PET-OMAD-S+D3(BJ) (machine-learned potential) predicts that monoclinic Bi1 Sb1 Te3 (space group No. 11) has a ΔE vs. P2/m order of -0.322 meV atom⁻¹.
DFT-PBEsol predicts that monoclinic Hf1 N3 Zr2 (space group No. 11) (remark: doubtful: it includes the strain energy of another functional's geometry) has a ΔE vs. P2/m order of -3.990 meV atom⁻¹.
AM05 gives Y2GaAlN4 (space group Imma) (Imma order with 62% unlike pairs) (remark: doubtful: it includes the strain energy of another functional's geometry) a ΔE vs. P2/m order of 71.82 meV atom⁻¹.
DFT (LDA) predicts that tetragonal ordered Sc0.5In0.5N (space group No. 123) (remark: doubtful: it includes the strain energy of another functional's geometry) has a ΔE vs. P2/m order of 27.94 meV atom⁻¹.
SevenNet-0+D3(BJ) (machine-learned potential) gives trigonal Mg1 O3 Zn2 (space group No. 164) a ΔE vs. P2/m order of 0.838 meV atom⁻¹.
DFT-PBEsol predicts that monoclinic ordered Sn0.5Ge0.25Si0.25O2 (space group No. 6) has a ΔE vs. P2/m order of 2.926 meV atom⁻¹.
DFT-PBE gives rhombohedral ordered Sc0.75In0.25N (space group No. 166) a ΔE vs. P2/m order of -8.955 meV atom⁻¹.
MEAM (force field) predicts that orthorhombic Al2 Co1 Ni1 (space group No. 47) has a ΔE vs. P2/m order of 0.450 meV atom⁻¹.